α-cristobalite SiO2(101) with 4.9 single silanols per nm², C atom (in C9H17HfN2O3; bonded to H, O and 2 C; one of 2 alike) of the adsorbed product of the step O-Hf(C5H5)(NMe2)2* + O3 → O-Hf(NMe2)2(C5H5O3)* (earlier: HfCp(NMe2)3 binds at O-H and loses NMe2 as HNMe2), coverage 0.61 per nm² by HSE06 ΔSCF on r2SCAN+rVV10 geometries (remark: not checked against measurements; the product may have lower forms) → core-level C 1s binding-energy shift (relative to C bonded to H, 2 C and Hf in gaseous HfCp(NMe2)3) 1.70 eV
bare m-HfO2(-111) surface, C atom (in C9H24HfN3; bonded to 3 H and N; C-N 1.46 Å) of the adsorbed product of the step Hf(NEtMe)4 → Hf(NEtMe)3* + NEtMe*, 0.76 nm⁻² coverage by r2SCAN ΔSCF on r2SCAN+rVV10 geometries (remark: not checked against measurements; the product may have lower forms) → core-level C 1s binding-energy shift (relative to C bonded to 3 H and N in gaseous Hf(NEtMe)4) -0.28 eV, initial-state part of the C 1s shift (relative to C bonded to 3 H and N in gaseous Hf(NEtMe)4) 0.66 eV, final-state (screening) part of the C 1s shift (relative to C bonded to 3 H and N in gaseous Hf(NEtMe)4) -0.94 eV
bare Ru(0001), C atom (in C6H18N3Ti; bonded to 3 H and N; C-N 1.44 Å) of the adsorbed product of the step Ti(NMe2)4 → Ti(NMe2)3* + NMe2*, coverage 0.99 per nm² by RPBE ΔSCF on r2SCAN+rVV10 geometries (remark: not checked against measurements; the product may have lower forms; the hole is probably overscreened in this small cell) → core-level C 1s binding-energy shift (relative to C bonded to 3 H and N in gaseous Ti(NMe2)4, after adding the adsorbate-free surface's work function) -0.42 eV